Calculated properties

Within r²SCAN, orthorhombic PtRuMnTa (Pmmm, #47) is found to have a shortest Mn–Pt distance of 2.68 Å and a shortest Ta–Ru distance of 2.68 Å. rhombohedral Au$_{4}$MgCa$_{2}$Sr (R$\bar{3}$m, #166) was studied in r²SCAN, where its shortest Mg–Au distance equals 2.76 Å, its shortest Ca–Au distance equals 2.95 Å and its shortest Sr–Au distance equals 3.25 Å.